Simulation summary

HgCu₂BrCl₂I (P1) was studied in r2SCAN, where its me* equals 0.27 m₀.
In₂Ba₃O₅Se (P4/mmm) was studied in HSE12s, where its me* equals 0.25 m₀.
Within MGGAC, CsK3Au2BiSb (Pm) is found to have a me* of 0.38 m₀.
Within HSE06, In₃ZnAsS₄ (P1) is found to have a me* of 0.18 m₀.
Within r2SCAN-L, Y₂LaC₃O₉F₃ (Amm2) (remark: doubtful) is found to have a me* of 7.28 m₀.
Within r2SCAN, TiSiC2 (Pmc21) is found to have a me* of 0.95 m₀.
Bi₃Sr₆I₂Br (C2/m) was studied in r2SCAN+D3(BJ)-ATM (remark: doubtful), where its me* equals 0.22 m₀.
Cd₂RbCsP₂ (P4mm) was studied in mTASK, where its me* equals 0.26 m₀.
Ga₂Mg₂O₅ (R3m) was studied in HSE12, where its me* equals 0.30 m₀.
Sr₃S₂Te (P3̄m1) was studied in r2SCAN, where its me* equals 0.40 m₀.
Ti2Sn2PtS10 (P-3m1) was studied in rev-vdW-DF2 (remark: doubtful: the gap is so narrow that the bands may be inverted), where its me* equals 0.98 m₀.
Cu2ZnCl4 (I-42m) was studied in HISS+SOC, where its me* equals 0.38 m₀.